* zinc-blende hafnium carbide(110) (#216), 7.1 Å film: revTPSS (remark: doubtful: it includes the strain energy of another functional's geometry) E_surf 2.09 J m⁻²; vs lab value: HfC (phase not stated): mean surface energy = 1.825 J/m² (1773 K, multiphase equilibrium)
* Mg3ZnIn2 (P-62m): PBE elastic modulus C33 68.21 GPa, elastic modulus C44 7.20 GPa, Poisson's ratio (Voigt–Reuss–Hill average) 0.375, longitudinal sound velocity vl (polycrystalline) 3.485 km/s, transverse acoustic velocity vT in polycrystalline form 1.558 km/s, Debye temperature from elastic constants 185.4 K
* F₂Fe₂O₈STe (#5), nickel dopant on an iron site (Ni_Fe), 1 in 4: r2SCAN+rVV10 (remark: doubtful) computed largest gap near EF 0.930 eV
* NPTi₂(11-20) (#166), 6.4 Å film: LDA work function φ 4.30 eV
* BiS₂SbSe, nanosheet: LAK (remark: doubtful: it includes the strain energy of another functional's geometry) mixing energy relative to isostructural BiSbS₃ and BiSbSe₃ sheets 4.335 meV atom⁻¹
* Hf₂S₂Se₄Zr (#8), nanosheet, 1 layer: LDA (remark: doubtful: it includes the strain energy of another functional's geometry) formation energy per atom -1.40 eV atom⁻¹
* rubidium hexafluorosilicate(110) (#225), 6.1 Å film: optB88-vdW ionisation energy 8.06 eV
* magnesium germanium nitride(11-20) (#160), 6.4 Å film: r²SCAN ionisation energy 5.23 eV
* rock-salt titanium nitride(001), 16.8 Å film: PBE (remark: doubtful: it includes the strain energy of another functional's geometry) E_surf 1.11 J m⁻²
* rutile tin dioxide, neutral lithium interstitial (Liᵢ), 24-atom cell, O-rich: SCAN (remark: doubtful: it includes the strain energy of another functional's geometry) E_form -1.23 eV
* GeSiW (#107): SevenNet-l3i5 (machine-learned potential) atomic volume 14.5 Å3/atom
* Cl₄Cr₃InO₄ (#42): rev-vdW-DF2 harmonic mean of the directional hole effective masses 1.212 m₀, largest local spin magnetic moment μ_spin 2.850 μ_B
* ordered Na₀.₅K₀.₅Cl (#166), neutral oxygen interstitial (Oᵢ), 28-atom cell, from the pure elements: SevenNet-l3i5 (machine-learned potential) E_form 1.12 eV
* corundum-type gallium oxide, neutral gallium monovacancy (V_Ga), 40-atom cell: rSCAN net magnetic moment of the simulation cell (spin only) 3 μ_B, largest local spin magnetic moment μ_spin 0.470 μ_B
* rhombohedral antimony(11-20) (#166), 19.5 Å film: PBEsol mean nearest-neighbour distance 2.866 angstrom, separation of the film's two opposite outermost atomic planes 16.95 angstrom, shortest interatomic contact 2.814 angstrom
* Al₂As₂InP(100) (#119), 10.1 Å film: HSE06@PBE computed energy gap 1.27 eV